Computed values

Calculations on CuIrLa2Mg4 (Amm2) with sX-LDA yield a density of states N(E) averaged over approximately E_F ± 0.4 eV of 0.529 states/eV per atom.